DFT results

Compound  Symmetry  System  Functional  Result
Sc₄Mo₃  No. 67  -  r2SCAN meta-GGA  states at the Fermi level 0.81 per eV per atom
Zr₂SnGeTe₂  No. 115  -  r2SCAN meta-GGA  states at the Fermi level 0.16 per eV per atom
Ba₂YCr₂F₁₁  No. 145  -  r²SCAN+U  energy above hull 89 meV/atom; density 4.79 g/cm³
ScCr₂Te₄  No. 12  -  r²SCAN+rVV10  electrons per atom (filled shells, Te 5p) 4.6; band centre from the Fermi level (filled shells, Te 5p) -3.30 eV
ZnVO₃  No. 15  -  r²SCAN+U  magnetisation 0.22 T
Fe₂CrTi₃(PO₄)₆  No. 1  -  r²SCAN+U  bulk modulus 142 GPa
La₂HgI₆  No. 162  -  r²SCAN+rVV10  mean electron mass 8.40 m_e
Cs₆HI₃Cl₂  No. 12  -  r²SCAN+rVV10  mean Bader charge (Cs) 0.82 e; mean Bader charge (H) -0.78 e; mean Bader charge (I) -0.81 e; mean Bader charge (Cl) -0.86 e
V₅Mo₄Mn  No. 123  -  r2SCAN meta-GGA  interband ε2 (0.5 eV) 112; interband ε2 (0.75 eV) 58; interband ε2 (1 eV) 40; interband ε2 (1.25 eV) 41; interband ε2 (1.5 eV) 32; interband ε2 (2 eV) 28
MgInSn₂  No. 123  -  r2SCAN meta-GGA  interband ε2 (0.5 eV) 95; interband ε2 (0.75 eV) 55; interband ε2 (1 eV) 72; interband ε2 (1.25 eV) 42; interband ε2 (1.5 eV) 26; interband ε2 (2 eV) 20
BaSn₂  No. 164  -  r2SCAN meta-GGA  mean Bader charge (Ba) 1.24 e; mean Bader charge (Sn) -0.62 e
La2Ir4InGe3  P-4m2  193Ir Mössbauer spectrum  r2SCAN meta-GGA  mean isomer shift against Ir metal 0.09 mm/s